atomistic model 2 of a layer of SiO2 on top of Si3N4, N dangling bond (backed by two Si) (charge -1; 1.3 Å into the amorphous Si3N4 from the interface; nearest its centre are N at 0.0 Å, Si at 1.7 Å and Si at 1.7 Å) in a stack | PBEsol on HSE06 geometries (remark: atoms' shifts narrowly missed their lab check; one small model of the interface) | initial-state contribution to the defect-induced N 1s binding-energy shift of an atom 0.0 Å from the defect's center: -2.11 eV | initial-state Si 2p BE shift due to the defect for the atom with the lower of 2 distinct values 1.7 Å from its center: -1.11 eV | initial-state contribution to the defect-induced Si 2p binding-energy shift ΔEB of an individual atom 1.7 Å from the defect center (algebraically higher of 2 distinct shifts at that distance): -0.76 eV | initial-state contribution to the defect-induced N 1s binding-energy shift of an atom 2.6 Å from the defect's center: -0.12 eV | initial-state contribution to the defect-induced N 1s binding-energy shift of an atom 3.0 Å from the defect's center: -0.98 eV | defect-induced N 1s BE shift without final-state effects (mean of 2 atoms 3.1 Å from the defect center, lower signed value of the 2 site types there): -0.54 eV